{"compound": "Ti5MoZn4(110) slab", "space_group": "P4/mmm, no. 123", "system": "6.7 Å film", "method": "HISS", "density of states within about 0.2 eV of the Fermi level [states/eV per atom]": 0.580}
{"compound": "Li2FeBr4", "space_group": "Cmmm, no. 65", "system": "Va_Li^{×} defect, 28-atom cell", "method": "optPBE-vdW", "net spin moment of the cell [μB]": 17, "largest spin moment on one atom [μB]": 3.559}
{"compound": "Ge3S2I2", "space_group": "C2/m, no. 12", "system": "sheet, 1 layer", "method": "GAM", "remark": "doubtful", "hole mass (harmonic mean over directions) [m_e]": 0.167}
{"compound": "AgCuO2", "space_group": "P6_3/mmc, no. 194", "system": "Va_O^{×} defect, 32-atom cell", "method": "HSE06", "density of states within about 0.4 eV of the Fermi level [states/eV per atom]": 0.070, "spin polarisation near the Fermi level [%]": -96.43, "net spin moment of the cell [μB]": 14, "largest spin moment on one atom [μB]": 1.060}
{"compound": "scheelite-type ScVO4", "space_group": "I4_1/a, no. 88", "system": "Se_V defect, 1 in 8", "method": "HSE06", "calculated gap between filled and empty levels [eV]": 1.870, "net spin moment of the cell [μB]": 1, "largest spin moment on one atom [μB]": 0.799}
{"compound": "Zr2Co2Sn(100) slab", "space_group": "P4/mbm, no. 127", "system": "10.6 Å film", "method": "HSE06", "density of states within about 0.2 eV of the Fermi level [states/eV per atom]": 0.469}
{"compound": "TaW3S5Se3", "space_group": "P1, no. 1", "system": "Br_Se defect (site 3 of 3), 1 in 6", "method": "HSE06+D3(BJ)", "density of states within about 0.4 eV of the Fermi level [states/eV per atom]": 0.129}
{"compound": "In3Al2P4As(100) slab", "space_group": "Imm2, no. 44", "system": "8.1 Å film", "method": "HSE06", "mean distance to the nearest neighbour [Å]": 2.431, "distance between the film's outermost nuclei [Å]": 6.691, "shortest distance between two atoms [Å]": 2.336}
{"compound": "Co2As2O7", "space_group": "P1, no. 1", "system": "F_i^{×} defect, 33-atom cell", "method": "r2SCAN", "remark": "not the ground state", "calculated gap between filled and empty levels [eV]": 0.000}
{"compound": "NbNi2Al(110) slab", "space_group": "P4/mmm, no. 123", "system": "9.8 Å film", "method": "HISS", "calculated band gap [eV]": 0.00, "lab value": "bulk NbNi2Al (Heusler, Fm-3m): band gap 0 eV (a metal, no gap)"}
{"compound": "Mg2RuGa3", "space_group": "R-3m, no. 166", "system": "Zn_Ga defect, 1 in 12", "method": "r2SCAN+D3(BJ)", "density of states within about 0.4 eV of the Fermi level [states/eV per atom]": 0.364}
{"compound": "SiSSe", "space_group": "P2_1/c, no. 14", "system": "sheet, 3 layers", "method": "vdW-DF-cx", "remark": "doubtful: the cell may not be fully relaxed", "calculated band gap [eV]": 2.87}
{"compound": "Y8Pt3PSe4", "space_group": "R-3m, no. 166", "system": "P_Pt^{×} defect, 32-atom cell, from the pure elements", "method": "PBEsol", "formation energy [eV]": -1.57}
{"compound": "MgLa2Y(100) slab", "space_group": "I-4m2, no. 119", "system": "12.3 Å film", "method": "r2SCAN", "surface energy [J/m²]": 0.80}
{"compound": "CdSn3Zn2O6", "space_group": "Pm", "system": "neutral Sn vacancy (site 1 of 3), 24-atom cell", "method": "HSE06+D3", "calculated widest gap near the Fermi level [eV]": 1.195, "calculated gap between filled and empty levels [eV]": 1.195}
{"compound": "GaO", "space_group": "Immm, no. 71", "method": "HSE06", "lattice constant a [Å]": 3.315, "lattice constant b [Å]": 3.938, "lattice constant c [Å]": 8.263, "density [g/cm³]": 5.278, "mean distance to the nearest neighbour [Å]": 1.946, "shortest distance between two atoms [Å]": 1.946}
{"compound": "Nb2O5", "space_group": "C2/m, no. 12", "method": "PBEsol", "formation energy [eV per atom]": -2.66, "lab value": "Nb2O5 (phase not stated): formation enthalpy -1901 kJ/mol (298 K)"}
{"compound": "InAlPSb", "space_group": "P2_1/m, no. 11", "system": "P_Sb^{×} defect, 32-atom cell", "method": "HSEsol", "density of states within about 0.4 eV of the Fermi level [states/eV per atom]": 0.205}
{"compound": "Ru2CuZn9", "space_group": "P4/mmm, no. 123", "system": "Zn_Cu^{×} defect, 48-atom cell, from the pure elements", "method": "r2SCAN", "formation energy [eV]": 0.21}
{"compound": "ZnWO4", "space_group": "P2/c", "system": "Ir substituting for Zn, 1 in 4", "method": "PBEsol", "remark": "doubtful", "net spin moment of the cell [μB]": 0.171, "largest spin moment on one atom [μB]": 0.035}
{"compound": "Ba2RhCu2", "space_group": "R-3m, no. 166", "system": "Zn_Cu defect, 1 in 14", "method": "r2SCAN", "density of states within about 0.4 eV of the Fermi level [states/eV per atom]": 0.790}
{"compound": "Al6P5Sb", "space_group": "P3m1, no. 156", "system": "S_P defect (site 5 of 5), 1 in 15", "method": "rMS-RPBEl", "substitution energy [eV]": 0.74}
{"compound": "Mg5MnPt6", "space_group": "Immm", "system": "(001) surface, 12.4 Å film", "method": "HSE06", "calculated band gap [eV]": 0.00}
{"compound": "Ag3O4", "system": "(010) film, about 9 Å thick, with S for the outermost O", "method": "r2SCAN", "work function [eV]": 5.89}
{"compound": "NiPbF6", "space_group": "R-3", "system": "Bi substituting for Pb, 1 in 4", "method": "HSE06", "calculated gap between filled and empty levels [eV]": 0.726, "net spin moment of the cell [μB]": 7.003, "largest spin moment on one atom [μB]": 1.788}
{"compound": "CaLaBi6", "space_group": "P4/mmm, no. 123", "system": "As_Bi defect (next to 8 Bi and 4 Ca), 1 in 24", "method": "LDA", "remark": "doubtful: it includes the strain energy of another functional's geometry", "substitution energy [eV]": 0.09}
{"compound": "AgCu3", "space_group": "P4/mmm", "system": "Zn substituting for Ag, 25% Zn", "method": "OFR2", "density of states within about 0.4 eV of the Fermi level [states/eV per atom]": 0.295}
{"compound": "YRh2B2C", "system": "(100) film, about 8 Å thick, with Cu for the outermost Rh", "method": "HSE06", "density of states within about 0.2 eV of the Fermi level [states/eV per atom]": 0.305, "spin polarisation near the Fermi level [%]": 33.53, "largest spin moment on one atom [μB]": 0.076}
{"compound": "La6RhTe2", "space_group": "P-62m, no. 189", "system": "Br_Te defect, 16.7% Br", "method": "r2SCAN", "density of states within about 0.4 eV of the Fermi level [states/eV per atom]": 0.968}
{"compound": "NiAgCu2In8", "space_group": "C222, no. 21", "system": "Cd_Cu defect (next to 8 In and 2 Ni), 1 in 6", "method": "HISS", "density of states within about 0.4 eV of the Fermi level [states/eV per atom]": 0.307}
{"compound": "2H-SnS2", "system": "sheet, 1 layer", "method": "HSE06@PBE", "ionization energy [eV]": 7.34, "lab value": "SnS2 (P-3m1): ionisation energy 6.44 eV (single crystal, 300 K, slight surface contamination, possible band bending, XPS)"}
{"compound": "YSi", "space_group": "Cmcm", "method": "MACE-MPA-0 (machine-learned potential)", "shear modulus (Hill average) [GPa]": 61.89, "Young's modulus (Hill average) [GPa]": 146.4, "Poisson's ratio (Hill average)": 0.183, "longitudinal speed of sound in a polycrystal [km/s]": 5.993, "transverse speed of sound in a polycrystal [km/s]": 3.733, "elastic Debye temperature [K]": 437.9}